Computed values

According to ωB97M-V//r2SCAN+rVV10, the etch step *In + *PH2 + HBr(g) → *In-Br + PH3(g) (HBr turning PH2 into PH3; once the site has reacted with 2 HBr) on bare InP(110) surface (lateral cell area of 1.47 nm²) (remark: not checked against measurements; a better way to the gas may need less; the reference surface relaxed to a lower form) has a desorption energy of the product molecule of 1.22 eV.